Simulation summary

| crystal | space group | case | theory | remark | result |
|---|---|---|---|---|---|
| oxygen-vacancy–sulfur complex near the interface of an amorphous Al2O3 film on amorphous InGa3Zn2O8 | - | 0.3 Å deep in a-InGa3Zn2O8, measured from interface 1 | DFT-HSE06 | one site in one model; a metastable level; the glass itself may hold the carrier; includes a wider rearrangement of the stack; this method missed its lab check | thermodynamic transition level ε(+2/+1) relative to the valence band maximum of amorphous InGa3Zn2O8 2.45 eV |
| gallium arsenide | F-43m | under equibiaxial tensile strain in the (111) plane, relaxed along the normal | HSE06 on r²SCAN geometries | on a coarse k-mesh that may miss the band edges | band gap at the r2SCAN maximum stress 0.00 eV |
| HfF4(100) | - | reaction Hf* + 4 F* + PMe3(g) → Hf vacancy + HfF4(PMe3)(g) at a top Hf atom (originally bonded to 6 F), 1.52 nm² cell | RPBE//r²SCAN+rVV10 | not checked against measurements | overall reaction energy per atom removed 0.23 eV |
| gas-phase dissociation ZnEt(OSiH3)⁻ → ZnEt⁻ + SiH3O | - | - | ωB97M-V//ωB97X-D3(BJ) | not checked against measurements | energy of dissociation at 0 K 3.94 eV |